DFT results

Compound & Symmetry & System & Method & Result \\
\hline
(010) monoclinic La$_3$Ge$_3$Cl$_2$ surface & #12 & terminated by La$_3$Ge$_3$Cl$_2$ over La$_3$Ge$_3$Cl$_2$ & r²SCAN+rVV10 & scalar surface stress ½ Tr f (positive if tensile) 0.2 N/m \\
Hf2Te & C2/m & (100) surface, ending in Hf2Te over Te & r²SCAN & scalar surface stress ½ Tr f (positive if tensile) -0.2 N/m \\
antiperovskite Sr3SnO & Pm-3m & Cl on O's site & r²SCAN+rVV10 with HSE06 band edges & E(+1/0) - E$_{VBM}$ 0.16 eV; E$_{CBM}$ - E(+1/0) 0.00 eV \\
Pt$_{0.762}$W$_{0.238}$Se$_2$ & #164 & disordered solid solution & r²SCAN+rVV10 & alloy formation energy relative to the end members 19.8 meV per atom; solid-solution interaction parameter W 0.327 eV per shared site; volumetric mass density 8.79 g cm⁻³; excess volume over the linear Vegard interpolation between end members 4.0 % \\